r2SCAN+rVV10 predicts that anti-Ruddlesden–Popper Ba4As2O (I4/mmm) has a mean Bader charge (Ba) of 1.33 e, a mean Bader charge (As) of -1.92 e and a mean Bader charge (O) of -1.48 e.

DFT-r2SCAN predicts that Ba3CuGa2 (C2/c) has a calculated band gap of 0.00 eV.

DFT-r2SCAN predicts that the 193Ir Mössbauer spectrum of Fe3Ir (R-3m) has an isomer shift against Ir metal (Ir) of 0.94 mm/s.

DFT-r2SCAN predicts that La2RuPt3Ge4 (P-4m2) has an electrons per atom (filled shells, La 5d) of 2.1, a band centre from the Fermi level (filled shells, La 5d) of -2.92 eV, an electrons per atom (filled shells, La 4f) of 0.2, a band centre from the Fermi level (filled shells, La 4f) of -2.18 eV, an electrons per atom (filled shells, Ru 4d) of 7.4 and a band centre from the Fermi level (filled shells, Ru 4d) of -2.33 eV.

r2SCAN+U gives YFeIrO6 (P-31c) an other spins edge below the valence band top of 0.51 eV and an other spins edge above the conduction band bottom of 1.23 eV.

DFT-r2SCAN gives V2Rh3Pd3 (Pmmm) a resistivity times mean free path along worst axis of 11.4 ×10⁻¹⁶ Ω m² and a spin polarisation of current of 25 %.

r2SCAN+rVV10 gives BaCu2P2Se6 (P-1) a distance to the next valence band of 0.19 eV.

r2SCAN+rVV10 gives KNp2Se6 (Immm) a nearest neighbours (Se–Se) of 2.37 Å, a nearest neighbours (Np–Se) of 2.90 Å and a nearest neighbours (K–Se) of 3.40 Å.

DFT-HSE06 predicts that Mg2MnVO6 (P1) has a sizes of the largest moments within atomic spheres (Mn) of 3.22 μB and a sizes of the largest moments within atomic spheres (V) of 0.13 μB.

r2SCAN shifted to the HSE06 gap gives LiCu3S2 (Ibam) a calculated onset above band gap of 0.23 eV, an onset of direct absorption at 10 per μm of 3.31 eV, a direct absorption at 589 nm of 0.00 per μm and an efficiency of an ideal solar cell 0.5 μm thick by direct absorption of 14.1 %.

r2SCAN+rVV10 predicts that GdBiSe3 (R3m) has a formation energy of -1.25 eV/atom.

DFT-r2SCAN gives Fe2Pd8Sb (C2/m) a states at the Fermi level per eV per atom of its element (Fe 3d) of 0.81, a states at the Fermi level per eV per atom of its element (Pd 4d) of 0.30, a states at the Fermi level per eV per atom of its element (Sb 5s) of 0.086 and a states at the Fermi level per eV per atom of its element (Sb 5p) of 0.41.

r2SCAN+rVV10 shifted to the HSE06 gap gives CsS2 (I-42d) an onset of direct absorption at 1 per μm of 3.14 eV, a calculated onset above band gap of 0.32 eV, an onset of direct absorption at 10 per μm of 3.75 eV, a direct absorption at 589 nm of 0.00 per μm and an efficiency of an ideal solar cell 0.5 μm thick by direct absorption of 3.5 %.

r2SCAN shifted to the HSE06 gap gives Sr3PuO6 (R-3) an onset of direct absorption at 1 per μm of 2.91 eV, a calculated onset above band gap of 0.11 eV, an onset of direct absorption at 10 per μm of 4.28 eV, a direct absorption at 589 nm of 0.00 per μm and an efficiency of an ideal solar cell 0.5 μm thick by direct absorption of 2.9 %.

DFT-r2SCAN predicts that CrMnB (C2/m) has a bulk modulus of 176 GPa.

DFT-r2SCAN gives Mg2Pt3Al5 (Cmc21) a mean Bader basin volume (Mg) of 5.9 Å³, a mean Bader basin volume (Pt) of 37.2 Å³ and a mean Bader basin volume (Al) of 8.5 Å³.